When Ca<sub>3</sub>Ag<sub>2</sub>Sn<sub>3</sub> (space group Cmcm, #63) is calculated with r²SCAN, the mean atomic volume is 26 A^3/atom.
We ran r²SCAN on Na<sub>2</sub>Ba<sub>2</sub>In (space group P4/mbm, #127) and found that its mean atomic volume is 41 A^3/atom.